Li7BiO6 (space group R3), on the lattice of Li7NbO6 by PBEsol → mean distance to the nearest neighbour 1.873 Å, mean distance from the Bi site to its 6 nearest neighbours 2.093 Å
ZrHfCN (space group R3m), on the lattice of TiHfCN by PBEsol → mean distance to the nearest neighbour 2.199 Å, mean distance from the Zr site to its 6 nearest neighbours 2.220 Å